compound; space group; system; theory; ionization potential [eV]
ScGaN2; Cm, No. 8; (0 1 0) facet, slab thickness = 5.1 Å; DFT-r2SCAN; 4.49
AgSbS2; P2/c; (010) surface, 11.4 Å film; DFT-PBEsol; 4.32